[GGA-PBEsol] SrEuAu₂Zn₄Ge₂ (#38): formation enthalpy = -0.51 eV per atom
[r²SCAN] ZnCuCr₄Se₈ (#216) (remark: doubtful: it includes the strain energy of another functional's geometry): mixing energy relative to CuCr₂Se₄ and ZnCr₂Se₄ in the Fd3̄m structure = 6.282 meV atom⁻¹